Task: estimate the LAK with a full core hole on r²SCAN geometries result for an O atom (neighbours In at 2.09 Å (which has 3 O), In at 2.20 Å (5 O), In at 2.30 Å (6 O); 3.23 Å from the defect) at an O vacancy (charge 0; the missing O was bonded to 3 In and 1 Ga; nearest metals In at 1.5 Å, In at 2.1 Å, In at 2.4 Å, Ga at 2.8 Å and In at 3.7 Å) in a-InGaZnO4 model prepared by cooling at 270 K/ps (spectral broadening 1 eV, measured ZnO peak used as the energy calibration standard) (remark: such values missed their lab check; a learned potential made the glass).
Answer: onset of the O K-edge absorption (where the cross-section reaches 0.25 Mb) 530.49 eV, centroid of the O K-edge absorption (over 528 to 548 eV) 537.86 eV, peak energy of the O K-edge absorption (1st of 3 peaks) 533.2 eV, peak energy of the O K-edge absorption (2nd of 3 peaks) 537.9 eV and peak energy of the O K-edge absorption (3rd of 3 peaks) 541.2 eV

Task: estimate the LAK with a full core hole on r²SCAN geometries result for an O atom (neighbours Ga at 1.91 Å (which has 4 O), Zn at 2.03 Å (4 O), Ga at 2.13 Å (5 O), Ga at 2.21 Å (5 O); 3.1 Å from the defect) at an O vacancy (charge +2; the missing O was bonded to 2 Ga and 1 Zn; nearest metals Zn at 2.2 Å, Ga at 2.4 Å, Ga at 2.9 Å, Zn at 3.3 Å and Ga at 3.3 Å) in amorphous Ga-Zn-O with Ga:Zn = 5:1 (spectral broadening 1 eV, measured ZnO peak used as the energy calibration standard) (remark: such values missed their lab check; a learned potential made the glass; includes a lasting rearrangement of the glass).
Answer: onset of the O K-edge absorption (where the cross-section reaches 0.25 Mb) 532.43 eV, centroid of the O K-edge absorption (over 528 to 548 eV) 538.33 eV, peak energy of the O K-edge absorption (1st of 3 peaks) 534.0 eV, peak energy of the O K-edge absorption (2nd of 3 peaks) 539.0 eV and peak energy of the O K-edge absorption (3rd of 3 peaks) 541.0 eV